DFT results

Within PBEsol, ScMgS2 (11-20) (space group R-3m) (10.8 Å film) is found to have a surface energy of 1.1 J/m2. WTi2CaO8 (010) (space group C2/m) (9.6 Å film) was studied in r²SCAN, where its surface energy equals 1.0 J/m2. Within vdW-DF, the (001) surface of BaAsF (space group Cmcm) (10.8 Å film) (remark: doubtful: it includes the strain energy of another functional's geometry) is found to have a surface energy of 0.5 J/m2. Within LDA, AlIn2As3 (010) (space group Imm2) (12.6 Å film) (remark: doubtful: it includes the strain energy of another functional's geometry) is found to have a surface energy of 0.7 J/m2. Within PET-OMat-S (machine-learned potential), the (101) surface of Pt2Pd3Cu (space group P4/mmm) (10.7 Å film) is found to have a surface energy of 1.6 J/m2. Within MACE-MPA-0 (machine-learned potential), Ga2In3Sb5 (100) (space group I-4m2) (9.0 Å film) is found to have a surface energy of 0.4 J/m2. Within PBEsol, Ag4Zr (110) (space group I4/m) (9.2 Å film) is found to have a surface energy of 1.4 J/m2. Ga2In2BAs5 (100) (space group I-4m2) (5.9 Å film) was studied in HISS (remark: doubtful: it includes the strain energy of another functional's geometry), where its surface energy equals 0.7 J/m2. Within PBEsol, Ga3In2P4As (010) (space group Cm) (4.0 Å film) is found to have a surface energy of 0.6 J/m2. Pd2LaSrAs2 (11-20) (space group P-3m1) (8.6 Å film) was studied in r²SCAN, where its surface energy equals 1.2 J/m2. CoMn3 (110) (space group P4/mmm) (5.9 Å film) was studied in PBEsol (remark: doubtful), where its surface energy equals 2.6 J/m2. Y8C4Bi (110) (space group C2/m) (10.4 Å film) was studied in PBEsol, where its surface energy equals 1.3 J/m2. HgCdTe2 (11-20) (space group P3m1) (9.2 Å film) was studied in PBEsol, where its surface energy equals 0.2 J/m2. The (111) surface of Cu2P (space group Fm-3m) (15.6 Å film) was studied in PBEsol, where its surface energy equals 0.8 J/m2. The (100) surface of AuCu5 (space group Cmmm) (9.2 Å film) was studied in WC (remark: doubtful: it includes the strain energy of another functional's geometry), where its surface energy equals 1.7 J/m2. InIr8 (110) (space group I4/mmm) (11.6 Å film) was studied in WC (remark: doubtful: it includes the strain energy of another functional's geometry), where its surface energy equals 3.2 J/m2. Ir2Fe (100) (space group C2/m) (18.6 Å film) was studied in HSE12s (remark: not the ground state; doubtful: it includes the strain energy of another functional's geometry), where its surface energy equals 2.7 J/m2. Cu2Y3 (100) (space group Cmmm) (4.4 Å film) was studied in LDA (remark: doubtful: it includes the strain energy of another functional's geometry), where its surface energy equals 1.2 J/m2. Within HISS, InAg2Mg2 (100) (space group P4/mbm) (11.3 Å film) (remark: doubtful: it includes the strain energy of another functional's geometry) is found to have a surface energy of 0.9 J/m2. Within HSE06, ZnAgY4 (110) (space group P4/mmm) (7.5 Å film) (remark: doubtful: it includes the strain energy of another functional's geometry) is found to have a surface energy of 1.0 J/m2. RuWTaTi (110) (space group P4mm) (4.4 Å film) was studied in HSE06 (remark: doubtful: it includes the strain energy of another functional's geometry), where its surface energy equals 3.1 J/m2. WV8 (100) (space group I4/mmm) (8.9 Å film) was studied in r2SCAN+SOC, where its surface energy equals 2.7 J/m2. Within revTPSS, the (110) surface of Cd2SPo (space group I-42d) (8.9 Å film) (remark: doubtful: it includes the strain energy of another functional's geometry) is found to have a surface energy of 0.2 J/m2. Within HSE06, the (110) surface of Nb8V2Mo (space group C2/m) (8.7 Å film) (remark: doubtful: it includes the strain energy of another functional's geometry) is found to have a surface energy of 2.6 J/m2.